Simulation summary

When C2H2CaO4 (P43212) is calculated with r²SCAN+rVV10, the hole mass (in the ab plane) is 9.9 m_e and the hole mass (along c) is 8.1 m_e.
We ran r²SCAN on zinc zirconate (R3̄c) and found that its hole mass (in the ab plane) is 1.5 m_e and its hole mass (along c) is 3.7 m_e.
We ran r²SCAN on gehlenite (C2AS) and found that its hole mass (in the ab plane) is 8.3 m_e and its hole mass (along c) is 3.1 m_e.
We ran r²SCAN on tantalum pentoxide (Cm) and found that its hole mass (at 11° from c) is 1.9 m_e, its hole mass (at 11° from the normal to the bc plane) is 4.3 m_e and its hole mass (along b) is 5.9 m_e.
When TlCdMoF6 (P-31c) is calculated with r²SCAN+U, the hole mass (in the ab plane) is 4.1 m_e and the hole mass (along c) is 3.5 m_e.
When InBaNa₂F₈ (P2/m) is calculated with r²SCAN, the hole mass (along b) is 12 m_e, the hole mass (at 14° from the normal to the bc plane) is 13 m_e and the hole mass (at 14° from c) is 33 m_e.
We ran r²SCAN on Cs4Mg3CdF12 (R-3m) and found that its hole mass (in the ab plane) is 13 m_e.
We ran r²SCAN+rVV10 on Cu2GaAlTe4 (I-4) and found that its hole mass (in the ab plane) is 0.50 m_e and its hole mass (along c) is 0.48 m_e.